[DFT (r2SCAN)] hexagonal PbCdSSe (No. 186): lattice constant a = 4.139 Å, lattice constant c = 15.55 Å, density = 6.197 g/cm³, mean distance to the nearest neighbour = 2.669 Å, shortest distance between two atoms = 2.563 Å
[DFT (LDA)] Ta2O5 (C2/m), (001) surface, 3.4 Å film: surface energy = 1.07 J/m²
[RPBE] cubic thallium hexachlorostannate(111) surface (No. 225), 11.9 Å thick layer: electron affinity = 4.55 eV
[DFT-PBE] Heusler VMn₂Al(110) surface (No. 225), 10.1 Å thick layer (remark: doubtful): density of states within about 0.2 eV of the Fermi level = 0.867 states/eV per atom, spin polarisation near the Fermi level = -39.83 %, largest spin moment on one atom = 2.448 μB